compound	system	theory	remark	IR intensity per cell from the dynamic dipole normal to the surface [km/mol]
SiO2(101) (α-cristobalite, 4.9 single silanols/nm²)	band of the Si-O stretch of OH bonded to Si (mixed with the bend of OH bonded to Si; motion of the slab's own bonds; the lower in wavenumber of 2 such; 2 modes per cell) at the reacting site before the step B-O-H* + Hf(NMe2)4 → B-O-Hf(NMe2)3* + HNMe2 (earlier: BCl3 binds at O-H and loses Cl as HCl, then H2O replaces the grafted group's Cl with OH, releasing HCl (twice)), simulation cell of 1.6 nm²	r2SCAN+rVV10	not checked against measurements	160